Crystal & Space group & System & Theory & Remark & Result \\
\hline
double perovskite RhZnLa2O6 & - & - & PBEsol+DMFT & - & largest lasting moment of a d shell in the paramagnet 0.784 μB; largest instantaneous moment of a d shell 1.405 μB \\
VSnS2Se2 & Pm & - & PBEsol+DMFT & - & largest lasting moment of a d shell in the paramagnet 0.912 μB; largest instantaneous moment of a d shell 1.960 μB \\
Fe4Y3B4C3 & I4/mmm, tetragonal & F atom occupying a B lattice site (site 1 of 2), 25% F doping & PBEsol+DMFT & - & largest lasting moment of a d shell in the paramagnet 2.437 μB; largest instantaneous moment of a d shell 2.691 μB \\
Cu2Ti3CrS8 & R-3m & - & PBEsol+DMFT & not the ground state & largest lasting moment of a d shell in the paramagnet 3.090 μB; largest instantaneous moment of a d shell 3.327 μB \\
Ti4C3O & Cmmm, orthorhombic & - & PBEsol+DMFT & - & largest lasting moment of a d shell in the paramagnet 0.068 μB; largest instantaneous moment of a d shell 1.500 μB \\
Ni5MnSb & P4/mmm, tetragonal & Fe atom occupying a Mn lattice site, 1 out of 4 & PBEsol+DMFT & - & largest lasting moment of a d shell in the paramagnet 3.443 μB; largest instantaneous moment of a d shell 3.620 μB \\
Rh6BaSi4 & P-6m2, hexagonal & Sn atom occupying a Si lattice site (9-fold site), 25% Sn doping & PBEsol+DMFT & - & largest lasting moment of a d shell in the paramagnet 0.046 μB; largest instantaneous moment of a d shell 1.165 μB \\
Ni5FeP & P4/mmm, tetragonal & - & PBEsol+DMFT & - & largest lasting moment of a d shell in the paramagnet 2.733 μB; largest instantaneous moment of a d shell 2.892 μB \\
RhLaMgSi2 & I-4m2, tetragonal & - & PBEsol+DMFT & - & largest lasting moment of a d shell in the paramagnet 0.056 μB; largest instantaneous moment of a d shell 1.140 μB; mass enhancement of the quasiparticles 1.044 \\
PdCo3 & P4/mmm, tetragonal & - & PBEsol+DMFT & - & largest lasting moment of a d shell in the paramagnet 1.144 μB; largest instantaneous moment of a d shell 1.732 μB \\
Pd5YTe & P4/mmm, tetragonal & neutral Y vacancy, periodic cell with 28 atoms & PBEsol+DMFT & - & largest lasting moment of a d shell in the paramagnet 0.020 μB; largest instantaneous moment of a d shell 0.680 μB \\
Ni2Pt7 & P-31m, trigonal & Au atom occupying a Ni lattice site, 1 out of 6 & PBEsol+DMFT & - & largest lasting moment of a d shell in the paramagnet 0.606 μB; largest instantaneous moment of a d shell 1.075 μB \\
Rh6Mn2B & Fm-3m, cubic & neutral H interstitial, periodic cell with 36 atoms & PBEsol+DMFT & - & largest lasting moment of a d shell in the paramagnet 3.929 μB; largest instantaneous moment of a d shell 4.045 μB \\
W2V2S5Se3 & P3m1 & P substituting for S (site 1 of 5), 6.67% P & PBEsol+DMFT & - & largest lasting moment of a d shell in the paramagnet 0.542 μB; largest instantaneous moment of a d shell 1.846 μB \\
NiMn2Cr & Fm-3m, cubic & - & PBEsol+DMFT & - & largest lasting moment of a d shell in the paramagnet 1.832 μB; largest instantaneous moment of a d shell 2.653 μB \\
V2PdAgS4 & P-3m1 & neutral V-on-Ag antisite, 32-atom cell & PBEsol+DMFT & - & largest lasting moment of a d shell in the paramagnet 3.502 μB; largest instantaneous moment of a d shell 3.599 μB \\